orthorhombic Na11Hg2Cd2 (Cmm2)
functional: r2SCAN meta-GGA
mass per unit volume: 3.09 g cm⁻³
energy above the convex hull of competing phases: 14 meV per atom
cohesive energy of the solid: 1.09 eV atom⁻¹
total DOS at the Fermi energy: 0.44 per eV per atom

hexagonal MnRuAs (P-62m)
functional: r2SCAN meta-GGA
mass per unit volume: 8.66 g cm⁻³
energy above the convex hull of competing phases: -83 meV per atom
cohesive energy of the solid: 4.52 eV atom⁻¹
total DOS at the Fermi energy: 0.20 per eV per atom

rhombohedral YZn3P3 (R3m)
functional: r2SCAN meta-GGA
mass per unit volume: 4.66 g cm⁻³
energy above the convex hull of competing phases: -17 meV per atom
cohesive energy of the solid: 3.42 eV atom⁻¹

cubic OsTeS (P2_13)
functional: r2SCAN meta-GGA
mass per unit volume: 10.46 g cm⁻³
energy above the convex hull of competing phases: 90 meV per atom
cohesive energy of the solid: 4.68 eV atom⁻¹

triclinic RbB2F7 (P1)
functional: r2SCAN+rVV10
mass per unit volume: 2.76 g cm⁻³
energy above the convex hull of competing phases: 9 meV per atom
cohesive energy of the solid: 5.13 eV atom⁻¹

anti-Ruddlesden-Popper Sr4Sb2O (I4/mmm)
functional: r2SCAN meta-GGA
mass per unit volume: 4.72 g cm⁻³
energy above the convex hull of competing phases: -72 meV per atom
cohesive energy of the solid: 3.98 eV atom⁻¹

tetragonal MgZrN2 (I4_1/amd)
functional: r2SCAN meta-GGA
mass per unit volume: 5.21 g cm⁻³
energy above the convex hull of competing phases: -112 meV per atom
cohesive energy of the solid: 5.85 eV atom⁻¹

SeS2 (R-3m)
functional: rev-vdW-DF2
mass per unit volume: 3.69 g cm⁻³
energy above the convex hull of competing phases: 210 meV per atom